Calculated properties

crystal & system & theory & valence band maximum below the vacuum level [eV] \\
\hline
MoS$_{4}$W & isolated sheet, under an in-plane biaxial strain of +0.75% & HSEsol & 6.3 \\